Computed values

compound  case  method  remark  mean ICOHP of the intact back bonds to Sr before the modification (surface O bonded to 1 H of the added atoms) [eV]  mean ICOHP of the intact back bonds to Sr after the modification (surface O bonded to 1 H of the added atoms) [eV]
hydroxylated, reconstructed SrO-terminated (001) surface of tetragonal SrTiO3, with OH bridging two Sr and lattice OH, after adsorbing 3.3 HCl per nm²  periodic surface cell, 1.21 nm² in area  r²SCAN+rVV10  a rebuilt layer, which a real surface needn't reach; from a provisional projection  -1.12  -0.75